zinc yttrium nitride ZnY3N (Pmmm, No. 47); HSE06; formation enthalpy: -0.77 eV/atom
LiHfNO (Pmmn, No. 59); LDA; ε∞ (isotropic average): 6.148; n∞ (orientational average): 2.479
GaBr2 (C2/m); HSE06+D3; a: 9.976 Å; b: 8.204 Å; c: 5.182 Å; mass density: 3.674 g/cm^3; mean NN distance: 2.361 Å; β angle of the conventional unit cell: 101.9 degrees [experiment: GaBr2 (phase not stated): density 3.471 g/cm³]
barium gallium oxide Ba2Ga2O5 (C2/m, No. 12); HSE06; calculated smallest direct gap: 4.525 eV
ordered Sn0.5Ge0.2Si0.3 (Imm2, No. 44), (100) plane strained biaxially by -2.4%; MACE-MPA-0 (machine-learned potential); volume: 27.3 Å3/atom
Cd2Si2P3As (C2, No. 5), in the unit cell of Mg2Si2P3As; PBEsol0; calculated smallest direct gap: 2.293 eV
cesium barium cadmium oxide Cs2BaCd2O4 (C2/m, No. 12); PBEsol; isotropic shear modulus μ (Hill approximation): 18.74 GPa; isotropic Young's modulus in the Voigt–Reuss–Hill (VRH) scheme: 49.13 GPa; Poisson's ratio νH in the Hill approximation: 0.311; longitudinal sound speed in the polycrystalline material: 3.428 km/s; polycrystalline shear wave velocity: 1.795 km/s
intermetallic Zr3In2Zn (P4/mmm, No. 123); LDA; formation enthalpy: -0.38 eV/atom
L12 MnPt3 (Pm-3m, No. 221), (110) plane strained biaxially by -1.6%; r2SCAN; DOS within ~0.2 eV of EF: 0.681 states/eV per atom; average band velocity magnitude at EF: 4.829 10⁵ m/s; electron spin polarization in an energy window around EF: 20.69 %; highest spin moment of any atom: 4.101 Bohr magnetons; E(ε) − E(0): 9.479 meV per atom; ⟨σ∥⟩ (tension positive): -6.369 GPa [experiment: unstrained MnPt3 (Cu3Au type, Pm-3m): ordered moment 3.64 μB (for Mn, ordered state)]
Cs2KTlF4 (Cm); r²SCAN+D3(BJ)-ATM; directionally averaged hole effective mass (harmonic mean): 1.101 mₑ; highest phonon frequency at q = 0 for the cell used in the calculation: 222.8 1/cm; E_mix (ref. Cs3TlF4 and K3TlF4, both R3m): 32.62 meV per atom
MgZn2AsClI2 (Pm, No. 6); GLLB-SC; electron effective mass: 0.26 mₑ
ZnCd3C4N8 (R-3m); DD-r²SCANH; calculated bandgap energy: 4.15 eV
intermetallic Au6AgPd (Cmmm, No. 65), in the unit cell of Au6LiAg; r2SCAN; mean NN distance: 2.859 Å; avg. NN distance at the Pd site (12 neighbors): 2.883 Å
Cd3ZnS2Te2 (R3m); Stillinger-Weber (force field); C44: 26.71 GPa; Poisson's ratio νH in the Hill approximation: 0.280; longitudinal sound speed in the polycrystalline material: 4.098 km/s; polycrystalline shear wave velocity: 2.264 km/s; Debye temperature from elastic constants: 248.0 K
InGa2BSb3P (Cm, No. 8), in the unit cell of InGa2BAs3P; LDA; DOS within ~0.2 eV of EF: 0.124 states/eV per atom
HfS2Br2 (P-1); HLE17; electron effective mass: 3.03 mₑ
Li4Mg2ZnCdAs4 (I-42m, No. 121); MN15-L (remark: doubtful); electron effective mass: 0.32 mₑ
zinc mercury tin arsenide ZnHgSn2As4 (I-4, No. 82); PBEsol; polycrystalline shear wave velocity: 2.091 km/s; Debye temperature from elastic constants: 233.0 K
In2GaAsP2 (I-4m2, No. 119); LDA; min. optical phonon freq. at Γ (imag. as negative): 53.63 1/cm
ordered AlSb0.25As0.75 (P2_1, No. 4); HSE06; volume: 22.4 Å3/atom
barium strontium platinum bromide BaSrPtBr (P2_1/m, No. 11); r2SCAN; mass density: 6.363 g/cm^3; mean NN distance: 3.162 Å; a: 6.356 Å; b: 4.574 Å; c: 9.099 Å; β angle of the conventional unit cell: 99.46 degrees
intermetallic TiCu2Al (P2/m, No. 10); SevenNet-l3i5 (machine-learned potential); formation enthalpy: -0.09 eV/atom
SnGeSi2O8 (C2/m, No. 12); r2SCAN; directionally averaged hole effective mass (harmonic mean): 1.334 mₑ
copper cobalt iodide Cu2CoI4 (I-42m, No. 121); r2SCAN (remark: doubtful); electron effective mass: 2.22 mₑ